At the rMS-RPBEl level, a neutral In-on-Ga antisite defect (In_Ga) (site 3 of 3) in In₄Ga₃AlSb₈ (Cm, monoclinic) (32 atoms per supercell, pure elements as reference) (remark: doubtful: it includes the strain energy of another functional's geometry) shows a defect formation energy of 0.08 eV.
According to r2SCAN, a neutral O vacancy (4-fold site) in LaAuO3 (P21/m) (30-atom cell, from the pure elements) has a defect formation energy of 2.61 eV.